Calculated properties

Compound & Case & Functional & Remark & ¹⁷O NMR quadrupolar coupling parameter C_Q [MHz] \\
\hline
a-InGaZnO$_4$ & O atom (bonded to 2 In and 2 Zn; 2.65 Å from the defect) at an O vacancy holding one H (charge -1; as H on metal; the missing O was bonded to 1 In, 2 Ga and 1 Zn; nearest metals Ga at 2.0 Å, Zn at 2.0 Å, Ga at 2.2 Å, In at 2.4 Å and Zn at 3.3 Å) & LAK on r²SCAN geometries & such values missed their lab check; a learned potential made the glass; it may ionize in a larger cell; metals trap two of the electrons, and in HSE06 such forms are almost never as stable as charge +1 & -2.62 \\